Formula, Symmetry, Case, Functional, Remark, Isotropic part of the ¹¹⁵In hyperfine interaction [MHz], ¹¹⁵In anisotropic HF coupling A_aniso (A∥ = A_iso + 2A_aniso) [MHz]
IGZO (InGaZnO4), "P2/m, #10", "N_i, Ga and Zn ordered in rows, charge +2, spin 1/2, about Cs symmetry, nucleus: In with 6 O at 2.09 to 2.43 Å and 1 N at 2.20 Å, 2.2 Å from the atom with the most spin", HSE, the isotropic part lacks core polarization, -58.5, -3.53
bixbyite indium sesquioxide, "Ia-3, #206", "Si_In-O_i pair, charge +2, spin 1/2, on the In site with 6 O at a mean 2.19 Å, about C1 symmetry, nucleus: In with 6 O at 2.10 to 2.31 Å, 3.22 Å from the atom with the most spin", r2SCAN on HSE06 geometries, the isotropic part lacks core polarization, -34.3, 1.96
zinc-blende InP, F-43m, "vacancy of In, charge -1, spin 1, about C2v symmetry, nucleus: In with 4 P at 2.56 Å, 4.8 Å from the atom with the most spin, mean of 6 alike", r2SCAN on HSE06 geometries, "a lower, rearranged state exists; the ground state is unsure; the isotropic part lacks core polarization; in a test radical the isotropic part was over 25% off the all-electron value", -7.73, -0.28